Computed values

Formula  Case  Method  Remark  Quadrupole coupling C_Q of ¹⁷O [MHz]  Field-gradient asymmetry η
InGaZnO4 quenched into the amorphous state at 270 K ps⁻¹  O atom (of a hydroxyl; neighbours Zn at 2.04 Å (which has 6 O), Zn at 2.06 Å (4 O), In at 2.24 Å (6 O); H at 0.975 Å; 0.98 Å from the defect) at interstitial H (charge +1; as a hydroxyl; nearest metals Zn at 2.4 Å, Zn at 2.5 Å, Ga at 2.6 Å, In at 2.8 Å and Zn at 2.8 Å)  HSE06 on r2SCAN geometries  such values missed their lab check; a learned potential made the glass; includes a lasting rearrangement of the glass  -5.67  0.39